crystal & symmetry & theory & result \\
\hline
Mg2Rh3P & R-3m & r2SCAN & perceptual lightness L* 83; CIELAB a* -4; CIE b* 3; C* (CIELAB color) 5 \\
tetragonal F8LaNa2Y & I-4m2 & r2SCAN & in-plane electron effective mass m*ab 36 m₀; electron effective mass along c 32 m₀ \\
rhombohedral NiZn16Zr2 & R3m & r2SCAN & ΔHf -0.20 eV/atom \\
monoclinic Bi3Mg2Ni3Ta & Cc & HSE06 & calculated VBM–CBM gap 0.42 eV \\